Co at the (20-21)[1-210] symmetric tilt grain boundary in hcp Ru, Ru-site substitution, solute areal density 1.39 nm⁻² / r²SCAN + Landauer transport (remark: this method missed its lab check on pure metals' clean boundaries; what a magnetic solute adds depends strongly on the functional; the functionals differ on the solute's moment; may not be converged) / increase in resistance-area product over the clean boundary 0.024 fΩ m² / AR 0.490 fΩ m² / mean electron reflectance 42.4 % / area-normalised Landauer conductance, G/A 0.8650 ×10¹⁵ S/m²
a-In–Ga–Zn–O with cation ratio In:Ga:Zn = 5:1:3, O atom (bonded to 2 In, 1 Ga and 1 Zn; 2.43 Å from the defect) at an O vacancy holding one H (charge +1; as H on metal; the missing O was bonded to 1 Ga and 2 Zn; nearest metals Ga at 1.8 Å, Zn at 2.0 Å, Zn at 2.3 Å, Zn at 2.9 Å and Zn at 3.2 Å) / HSE06 on r²SCAN geometries (remark: such values missed their lab check; a learned potential made the glass) / ¹⁷O quadrupole coupling constant (C_Q) -3.05 MHz